formula, case, functional, remark, shortest bond length Ge-Si [Å], longest bond length Ge-Si [Å], bond length Ge-Ge [Å], bond length Ge-Si (to the adsorbate) [Å]
bare Si₀.₅Ge₀.₅(100) slab with surface dimers buckled in a p(2 × 2) pattern, "surface Ge atom (bonded to 2 Si and Ge, and to Si of the adsorbate; 0.4 Å below the adsorbate-free surface's top heavy atom) beside reacted Si2H6 (split into SiH3 (on Si) and SiH3 (on Ge)), at a coverage of 0.82/nm²", r2SCAN+rVV10, one random arrangement of the alloy; other products may be lower, 2.42, 2.46, 2.46, 2.37